compound; symmetry; case; method; remark; result
anatase TiO2 with 1 Gd for Ti and 1 interstitial H in 8 formula units; -; lowest arrangement found, stress-free, space group P1; r2SCAN+rVV10; not checked against measurements; "average Ti bond length 1.940 Å; shortest Ti–X bond (X = any bonded atom) 1.837 Å; CN_eff(Ti) 5.7; maximum deviation of titanium from its ideal crystallographic position 0.30 Å; average Gd bond length 2.246 Å; shortest Gd–X bond (X = any bonded atom) 2.154 Å"
H/Si(001)-(2×1) (fully covered apart from the reacting sites); -; "band of the Si-H stretch of SiH2 bonded to two Si (the lower in wavenumber of 2 such; one mode per cell) at the reacting site before the step Cl* + H* → HCl(g) (with both atoms from the first of two neighbouring top atoms that aren't dimerised (SiH-Cl and SiH-H); each site atom also has an outer H), cell area 2.4 nm²"; r2SCAN+rVV10; -; "ν̃_harm 2165 cm-1; Morse-estimated fundamental ν01 2086 cm-1; harmonic wavenumber with deuterium substituted for hydrogen 1553 cm-1"
an O vacancy near the interface of SiO2 on the polar faces of 4H-SiC; -; 3.5 Å into the amorphous SiO2 from interface 1, the Si face, (0001), of 4H-SiC against SiO2, total charge 0, reaction: Si-Si + H2 → Si-H + H-Si; hybrid DFT (HSE06); "one path at one site in one model; not checked against measurements"; "Ea (forward) 1.91 eV; reverse activation energy 3.05 eV; reaction energy (negative = exothermic) -1.14 eV"
amorphous SiO2 with 4.1 OH/nm²; -; "reaction O-H* + Hf(NMe2)4 → O-Hf(NMe2)3* + HNMe2 (Hf(NMe2)4 = tetrakis(dimethylamido)hafnium) at a full inhibitor layer of tris(dimethylamino)(methyl)silane (bound by SiMe(NMe2)3 + H* → SiC5H15N2* + C2H7N; 1.4 per nm²), less one molecule per cell,, 1.45 nm² periodic slab, gas held at 10 Pa"; transition-state theory on r2SCAN+rVV10; "not checked against measurements; an upper limit; one patch of a glass that a learned potential made; the slab has a lower form; with estimated vibrations"; log10 of the reaction probability at 250 °C 0.0
TaRuSi; Ima2, orthorhombic; crystal structure from r2SCAN, cell edges c, a, b in order of increasing length; r2SCAN + SOC; -; "ρ₀λ product along a (constant mean free path approximation) 12.9 ×10⁻¹⁶ Ω m²; resistivity–mean free path product for transport along b, constant-λ approximation 53.8 ×10⁻¹⁶ Ω m²; resistivity–mean free path product for transport along c, constant-λ approximation 63.3 ×10⁻¹⁶ Ω m²; ρλ (constant λ, from direction-averaged σ) 26.9 ×10⁻¹⁶ Ω m²"
Mo(110), with half a layer of O in threefold hollows (2×1); -; "surface Mo atom (bonded to O and 10 Mo, and to C of the adsorbate; 1.0 Å below the adsorbate-free surface's top heavy atom) beside intact adsorbed W(CO)6, coverage 0.89 per nm²"; r2SCAN+rVV10; at best metastable, as a reacted form is lower; "r(Mo-O) 2.11 Å; min. Mo-Mo bond distance 2.64 Å; maximum Mo–Mo bond length 3.31 Å; bond length between surface Mo and adsorbate C 2.04 Å"
HCOO/Ni(111); -; -; RPBE//rev-vdW-DF2; the same calculation in rev-vdW-DF2 missed its lab check; E_form (ref. H2O(g), CH4(g), H2(g)) 1.95 eV
bare (001) surface of the monoclinic polymorph of WO3; -; ordered monolayer of the carboxylic acid C12H24O3 (R-COOH → RCOO* + H*, R = 11-hydroxyundecyl, H* on a surface anion), packing density 1.84 molecules/nm², 1 per supercell; rev-vdW-DF2; "not checked against measurements; protons moved, so the layer isn't quite the equation's product"; "reaction energy per molecule relative to the uncoated surface and gas-phase molecules (negative = favorable) -2.09 eV; monolayer formation energy per unit area from the uncoated surface and the gas (negative if favourable) -3.9 eV/nm²"
Al3Sc; Pm-3m, cubic; Au diffusion via vacancies, Al-site substitutional–vacancy pair, vacancy also on the Al site; DFT (r2SCAN); not checked against measurements; impurity–vacancy binding energy (positive if attractive) -0.07 eV
Ti-doped tetragonal Hf0.5Zr0.5O2 (P42/nmc) with 6.25% of the cation sites substituted; -; 0 GPa, Hf15Zr15Ti2O64 quasirandom supercell, single configuration; r2SCAN+rVV10; not checked against measurements; "min(apc, bpc, cpc) 5.056 Å; pseudocubic lattice parameter bpc, with apc ≤ bpc ≤ cpc 5.057 Å; longest pseudocubic axis 5.200 Å"
the transition state of the gas-phase ligand exchange HfF4 + Al(C2H5)3 → Hf(C2H5)F3 + Al(C2H5)2F; -; singlet path, step 2 of 2; ωB97X-D3(BJ); -; "magnitude of ν_imag 39 cm-1; Hirshfeld fragment charge (first reactant) -0.23 e"
gas-phase dissociative electron attachment e⁻ + SiCl2(NHtBu) → SiCl2⁻ + NHtBu; -; -; PBE0-D3(BJ)//ωB97X-D3(BJ); not checked against measurements; 0 K thermochemical threshold energy 1.33 eV
fourth intermediate in the aqueous oxidation of the In-P bond of In(OH)2(H2O)-PH2 (a cluster model of InP) by H2O2; -; "3 further explicit waters, etchant at 1 mol/L, multistep oxidation; at this point: with the bond whole and a new group other than water on the metal after the oxidant has split"; ωB97M-V/SMD//B3LYP-D4; -; "Wiberg bond order between the central In and the leaving P 0.69; q_IAO(central In) 1.38 e; IAO partial charge of the leaving phosphorus atom 0.86 e"
TaF5* + SiCl3* → TaF4* + SiCl3F* on TaSi2(10-12) (Si termination); -; -; rev-vdW-DF2; this method puts whole depositions too far uphill; reaction energy with each species adsorbed separately 0.07 eV
monolayer MoS2, with one top S in 16 missing; -; etch step NF3(g) → F (on 2 Mo) + NF2 (near the surface, with no covalent bond to it) (NF3 breaking its N-F bond), 1.40 nm² surface cell; HSE06-D3(BJ)//r2SCAN+rVV10; "not checked against measurements; the path was followed in a higher electronic state"; energy of the product state with respect to the non-interacting reactants -1.97 eV
3C-SiC; -; interstitial He (He_i) diffusion, path: the lowest for long-range travel, charge 0; DFT (PBEsol); not checked against measurements; "migration energy 1.49 eV; migration volume (positive if pressure raises the barrier) 1.8 Å³; strain derivative of the migration barrier for biaxial strain in the (001) plane (tensile positive) -32 meV/%; smallest signed change in migration barrier per unit tensile strain over all orientations, uniaxial stress along [110] -56 meV/%; upper limit over orientations of the slope of hopping barrier versus tensile strain, uniaxial loading along [110] 22 meV/%"
the product complex of the gas-phase ligand exchange Ga(CH3)3 + AlH3 → GaH(CH3)2 + AlH2(CH3); -; singlet; PW6B95-D3(BJ)//ωB97X-D3(BJ); not checked against measurements; H_rel (298 K, separated reactants as zero) -140.4 kJ/mol
unsupported 4-cation-layer ZrO2 (110) slab cleaved from the tetragonal P42/nmc phase; -; Miller indices referred to a 3.6 × 3.6 × 5.2 Å cell, clean surface, symmetry-constrained; r2SCAN+rVV10; "not checked against measurements; keeps its phase only while its symmetry is held"; "surface energy (mean of both faces) 2.4 J m⁻²; excess energy over the monoclinic bulk crystal (space group P21/c) 1033.0 meV per cation; E − E_min (E_min: lowest energy found for this film) 299 meV per cation; magnitude of the vacuum-level step across the film 0.00 eV"
dissociation step *NH2NH → *NH2 + *NH on the (10-15) facet of Ru; -; -; r2SCAN+rVV10//rev-vdW-DF2; not checked against measurements; reaction energy with each species adsorbed separately -2.01 eV
gaseous RhCl(NH2); -; name: amidochlororhodium; B2GP-PLYP-D3(BJ)//ωB97X-D3(BJ); "not checked against measurements; an electronic state is unsure"; E(neutral) − E(anion) at the anion's equilibrium geometry 2.46 eV
two-atom system of uncharged Na and Se in free space; -; most stable electronic state found within the spin-unrestricted approach; scalar-relativistic r2SCAN; -; "expectation value of S² at a separation of 1.1 Å 0.76; expectation value of S² at a separation of 1.2 Å 0.76; expectation value of S² at a separation of 1.3 Å 0.76; expectation value of S² at a separation of 1.4 Å 0.75; expectation value of S² at a separation of 1.5 Å 0.75; expectation value of S² at a separation of 1.6 Å 0.75"
the aqueous cleavage of the Si-C bond of SiF3-CH3 (a cluster model of a low-k organosilicate) by acid hydrolysis with H3O⁺; -; 1 further explicit water, etchant at 1 mol/L, associative path; r2SCAN-D4/SMD//B3LYP-D4; "this method missed its lab check; with so few waters the separated reactants lie too high, so the etchant seems too reactive"; "ΔGRC relative to isolated reactants (T = 25 °C) 34.3 kJ/mol; G_rel of the intermediate (adduct, 25 °C, separated reactants as reference) 83.1 kJ/mol; Gibbs energy of the second transition state relative to the separated reactants (Si-O forms, Si-C breaks and H transfer, 25 °C) 190.5 kJ/mol"
wurtzite GaN; -; Cu_Ga, total magnetic moment 3 μB for q = +1 and 2 μB for q = 0; HISS; "the carrier changes its orbital on the way; such barriers missed their lab check, and real ones can be far lower"; "classical barrier for hole capture at charge state 0 (configuration-coordinate diagram) 0.00 eV; Marcus activation energy for hole capture by the defect in charge state 0 0.00 eV"
MoP; P-6m2, hexagonal; free-standing (11-20) nanofilm (thickness 1.78 nm), 11-layer slab; RPBE on rescaled r2SCAN geometries; functionals differ widely on its moments; largest atomic moment, m_max 0.00 μB
the gas-phase ion-pair formation e⁻ + GeMe3(OPh) → GeMe2(OPh)⁺ + CH3⁻ + e⁻; -; -; r2SCAN-D4//ωB97X-D3(BJ); not checked against measurements; 0 K thermochemical threshold energy 9.72 eV
wurtzite AlN with Mg on 8.33% of the cation sites and Zr on 8.33% of the cation sites; -; (0001) film at 0% biaxial strain, one quasi-random Al40Mg4Zr4N48 cell; r2SCAN+rVV10; -; "density 3.508 g cm⁻³; effective frequency of polar phonons polarised perpendicular to c 637 cm-1; effective IR-active phonon frequency for E ∥ c 544 cm-1"
(50-54) twin in WC-type TaN; -; -; DFT (r2SCAN); not checked against measurements; bulk W_sep on the GB planes 6.45 J m⁻²
an O vacancy near the interface of amorphous SiO2 on β-Ga2O3(-201); -; 1.4 Å into the amorphous SiO2 from interface 1, at a site bonded to 2 Si, Fermi level at the VBM of β-Ga2O3, against O2 molecules; HISS; "one site in one model; not checked against measurements"; "formation energy of the +1 charge state 2.94 eV; formation energy of the 0 charge state 6.16 eV"
gas-phase reaction In(NMe2)3 → InH(NMe2)2 + MeN=CH2; -; -; transition-state theory on r2SCAN-D4//PBE0-D3(BJ); not checked against measurements; "log10 of the first-order rate coefficient at the high-pressure limit, in s⁻¹, at 200 °C -2.7; log10 of the first-order rate coefficient at the high-pressure limit, in s⁻¹, at 300 °C 0.1; log10 of the first-order rate coefficient at the high-pressure limit, in s⁻¹, at 400 °C 2.1"
gas-phase dissociative ionization e⁻ + RhCp(CO) → RhCp⁺ + CO + 2 e⁻; -; -; B2GP-PLYP-D3(BJ)//ωB97X-D3(BJ); "not checked against measurements; a ground state's spin is unsure"; 0 K thermochemical threshold energy 8.71 eV
the gas-phase dissociative ionization e⁻ + Al(CH2tBu)Cl2 → AlCl2 + CH2tBu⁺ (rearranged) + 2 e⁻; -; -; ωB97M-V//ωB97X-D3(BJ); not checked against measurements; 0 K thermochemical threshold energy 9.91 eV
amorphous silicon nitride with 20 at.% incorporated H (SiN:H, simulated as Si44N62H26); -; one CO molecule, lowest-energy solute site in one amorphous cell, centred 2.26 Å from the nearest atom of the solute-free host, minimum solute–host separation r(C–H) = 2.28 Å; PBE0-D3(BJ) on r2SCAN+rVV10 geometries; "not checked against measurements; the glass is a bond-switching model; for the intact gas, which may also react with the glass"; E(host + dissolved gas) − E(host) − E(free gas) -0.08 eV